First-principles data

Calculations on KHf2Ta7C9 in P4/mmm, No. 123 with r2SCAN (remark: the magnetic order is undecided) yield a largest atomic moment of 0.07 μB, a magnetisation of 0.03 T and a size of the spin polarisation at Fermi level of 4 %.